Computed values

r²SCAN+U run on BaNiO₂ [Cmcm] finished: elastic constant (C44) = 24.7 GPa, elastic constant (C55) = 9.8 GPa, elastic constant (C66) = 40.6 GPa